Calculations on LuOF [R-3m] with HSE06 yield a lattice parameter along the a axis of 3.734 Å, a unit-cell parameter c of 18.68 Å, a density ρ of 9.274 g/cc, a mean nearest-neighbour distance of 2.281 Å and a mean separation ⟨d⟩ between fluorine and its 10 closest neighbors of 2.528 Å. Experimentally, it has a = 3.718, c = 18.52 Å (rhombohedral, hexagonal axes).
Calculations on Co2WGe2 [Fmmm] with GGA-PBEsol yield an incompressibility of 215 GPa.